First-principles data

[G0W0@ωB97X-D3(BJ)//ωB97X-D3(BJ)] gaseous AlCl(PH3), name: chloro(phosphine)aluminium (remark: not checked against measurements): binding energy of occupied level 2, counted from the highest, with levels of like energy grouped = 10.8 eV, binding energy of occupied level 3, counted from the highest, with levels of like energy grouped = 11.5 eV, binding energy of occupied level 4, counted from the highest, with levels of like energy grouped = 11.8 eV, binding energy of occupied level 5, counted from the highest, with levels of like energy grouped = 13.7 eV, binding energy of occupied level 6, counted from the highest, with levels of like energy grouped = 14.3 eV, binding energy of occupied level 7, counted from the highest, with levels of like energy grouped = 14.3 eV
[G0W0@ωB97X-D3(BJ)//ωB97X-D3(BJ)] gaseous Al(NEt2), name: (diethylamido)aluminium (remark: not checked against measurements): binding energy of occupied level 2, counted from the highest, with levels of like energy grouped = 8.4 eV, binding energy of occupied level 3, counted from the highest, with levels of like energy grouped = 12.2 eV, binding energy of occupied level 4, counted from the highest, with levels of like energy grouped = 12.4 eV, binding energy of occupied level 5, counted from the highest, with levels of like energy grouped = 13.3 eV, binding energy of occupied level 6, counted from the highest, with levels of like energy grouped = 14.2 eV, binding energy of occupied level 7, counted from the highest, with levels of like energy grouped = 14.8 eV